Computed values

Within PBE0-D3(BJ)/SMD//B3LYP-D4, the aqueous cleavage of the Si-O bond of Si(OH)3-OSi(CH3)3 (a cluster model of a silylated oxide or low-k film) by acid hydrolysis with H3O⁺ (3 further explicit waters, etchant at 1 mol/L, associative path) (remark: this method missed its lab check; probably too high, as the hydronium must stay beside the bond) is found to have a Gibbs free energy of association of the separated reactants into the reactant complex at 25 °C of 22.2 kJ mol⁻¹, a Gibbs free energy change for forming the intermediate adduct from the separated reactants at 25 °C of 90.7 kJ mol⁻¹, a ΔG_TS2 (Si-O breaking + H transfer, T = 25 °C, relative to the free reactants) of 87.4 kJ mol⁻¹ and a ΔGPC relative to isolated reactants (T = 25 °C) of 40.6 kJ mol⁻¹.

An In atom (bonded to 2 C, and to O of the surface) of intact adsorbed InMe3 on pristine am-Al2O3 surface (surface coverage 0.90 nm⁻²) was studied in r2SCAN ΔSCF on r2SCAN+rVV10 geometries (remark: not checked against measurements; one small patch, and a learned potential made the glass; partly dissociated, with a bond stretched by over 18%; at best metastable, as a reacted form is lower), where its In 3d5/2 binding energy shift relative to In bonded to 3 C in gas-phase trimethylindium equals 0.45 eV, its In 3d5/2 initial-state shift vs. In bonded to 3 C in gas-phase InMe3 equals 1.28 eV and its In 3d5/2 final-state shift ΔEfs, referenced to In bonded to 3 C in the free TMIn molecule equals -0.83 eV.

perovskite SrTiO3 with 2 Bi for Sr and 2 Sc for Ti in 8 formula units (one quasi-random cell, stress-free, space group Cc, pseudocubic axes a ≤ b ≤ c) was studied in DFT-LDA (remark: the same calculation in r2SCAN+rVV10 missed its lab check; the cell is polar, so this may be a frozen ferroelectric's response; omits the quantum motion that keeps real SrTiO3 non-polar), where its wavenumber of the soft transverse optical phonon polarised along a equals 44 cm⁻¹, its wavenumber of the soft transverse optical phonon polarised along b equals 272 cm⁻¹, its soft phonon frequency for polarization along c equals 272 cm⁻¹, its soft-mode fraction of the ionic dielectric tensor component ε_ion,aa equals 0.22, its fractional soft-mode contribution to ε_ion along b equals 0.10 and its soft-mode dielectric strength normalised to the sum over all polar phonons (E ∥ c) equals 0.10.

Within DD-RSH-CAM, a Ca dopant on a Ge site (CaGe) in zincblende GeSi in F-43m, cubic is found to have a shortest Ca–Si separation, defect charge +1 of 2.75 Å and an off-center distance of the Ca dopant, charge state +1 of 1.18 Å.

a free-standing (0001) film of 7 cation layers cut from wurtzite (P63mc) AlN (2×2 cell, with 3 × (OH⁻ added on the positive face and H⁺ added on the negative face), doped with 1 Y for Al per 33 Å² cell, dopants in the outermost cation layer at the polarization's positive face) was studied in LDA on r2SCAN+rVV10 geometries (remark: not checked against measurements; includes a lasting rearrangement of the host), where its solution energy (taking up rock-salt YN and giving off wurtzite AlN) equals -0.947 eV per Y.

The complex formed by a Sc dopant on a Mg site and a B dopant on a Mg site (ScMg–BMg) in periclase (MgO) (charge -1, spin 1/2, about Cs symmetry, nucleus: O with 5 Mg at 2.05 to 2.21 Å and 1 Sc at 2.13 Å, 2.96 Å from the atom with the most spin) was studied in hybrid DFT (HSE06), where its integrated p spin density inside the atomic PAW sphere equals 0.017 electrons.

Within DFT-LDA, rock-salt MgO with 8 Cd for Mg in 16 formula units (one quasi-random cell, stress-free, space group P1, pseudocubic axes a ≤ b ≤ c) (remark: the same calculation in r2SCAN+rVV10 missed its lab check) is found to have a wavenumber of the soft transverse optical phonon polarised along a of 138 cm⁻¹, a wavenumber of the soft transverse optical phonon polarised along b of 101 cm⁻¹ and a soft phonon frequency for polarization along c of 101 cm⁻¹.

The etch step (*O)SiF3 + HCl(g) → *OH + SiClF3(g) (HCl breaking the last Si-O back bond; once the site has reacted with 2 HF) on amorphous SiO2 with 1.4 free OH per nm² (at the Si that starts bonded to F at 1.56, F at 1.57, F at 1.58 and O at 1.59 Å, whose 1.59 Å bond breaks, 1.45 nm² cell) was studied in HSE06-D3(BJ)//r2SCAN+rVV10 with a ωB97M-V cluster correction (remark: r2SCAN+rVV10 missed its lab check on barriers; one patch of a glass that a learned potential made; one site of one small amorphous model; the surface is metastable, as it has a lower form), where its ΔE‡ relative to the adsorbed reactants equals 1.39 eV, its transition-state energy relative to the separated reactants equals 1.01 eV, its Ea,rev (from adsorbed products) equals 0.91 eV and its overall activation barrier including desorption (largest uphill energy difference from any state to a later one) equals 1.39 eV.

Within r2SCAN+rVV10, the removal of one surface atom as GaCl3(g) on Cl-covered GaAs(110) at a coverage of 3.0 Cl atoms/nm², starting from the clean surface (1.35 nm² surface cell) (remark: not checked against measurements; a rebuilt layer, which a real surface needn't reach; an upper bound) is found to have an energy cost of removal at the easiest site found, with any ligands abstracted from the surface of 4.52 eV.

interphase-boundary diffusion of Se along coincidence-matched Rh(111)/Al-terminated α-Al2O3(0001) (3:1 lattice match, 30° rotation, strains of -2.2% and -2.2% in Al2O3) was studied in DFT (PBEsol) (remark: the same calculation in r2SCAN missed its lab check; an idealized interface; the cell's two interfaces act on each other across the thin layer), where its relative energy of substitutional Se, referenced to the most stable Se state there equals 0.00 eV and its substitutional selenium–rhodium vacancy pair energy relative to the most stable selenium state there equals 0.45 eV.

A surface Hf atom (bonded to 5 O, and to N of the adsorbate; 0.8 Å below the adsorbate-free surface's top heavy atom) beside intact adsorbed N2H4 on clean m-HfO2(001) (surface coverage 0.95 nm⁻²) was studied in r2SCAN ΔSCF on r2SCAN+rVV10 geometries (remark: its lab check passed, but had no case like this; the surface is metastable, as it has a lower form; its calibration, in a metal, may not carry over; less sure for a transition metal in a compound), where its EB(Hf 4f7/2) (adsorbate-free surface E_vac = 0, calibrated to one experimental line) equals 22.26 eV.

Within RPBE, an isolated Ti adatom on Al(111) under 1.5% biaxial compressive strain (remark: not checked against measurements) is found to have a ΔE_hop, easy direction of 0.124 eV.